[HSE] wurtzite GaN [P6_3mc, No. 186], complex formed by phosphorus incorporated on the nitrogen sublattice and calcium incorporated on the gallium sublattice, N↑ − N↓ equivalent to 1 μB at q = +2 and 0 μB at q = +1, higher-lying local minimum at q = +1 (remark: it has rearranged away from the named sites; one charge is never the lowest (negative U)): mass-weighted lattice relaxation ΔQ between the +2 and +1 charge states = 2.77 amu^½ Å, largest shift in atomic position between the relaxed +2 and +1 charge states = 0.20 Å